{"compound": "ZrSiO4 (zirconium(IV) silicate)", "space_group": "P2, no. 3", "method": "PBE", "mean distance from Zr to its 4 nearest neighbours [Å]": 1.955}
{"compound": "Hf2ZrTi3H6 (hafnium zirconium titanium hydride)", "space_group": "Pm, no. 6", "method": "PBE", "mean distance from Zr to its 4 nearest neighbours [Å]": 2.023, "mean distance from Hf to its 4 nearest neighbours [Å]": 1.990}
{"compound": "ordered Hf0.5Zr0.5O2", "space_group": "I4_1/a, no. 88", "method": "PBEsol", "remark": "doubtful", "mean distance from Zr to its 4 nearest neighbours [Å]": 2.060}